formula & symmetry & system & method & electronic density of states near the Fermi level (within about 0.4 eV) [states/eV per atom] \\
\hline
W4As4IBr3 & Pm & - & LDA & 0.458 \\
ordered Hf0.5Zr0.5N & P-6m2 & neutral Hf-site vacancy, under -1.2% of biaxial strain in the (0001) plane, 36-atom cell & PBEsol & 0.270 \\
ZrSnSe3Te & P3m1 & Sb substituting for Sn, 1 in 4 & PBE+D3(BJ) & 0.243 \\
Th5Bi3 & P63/mcm & La substituting for Th (8-fold site), 1 in 20 & PBEsol & 1.221 \\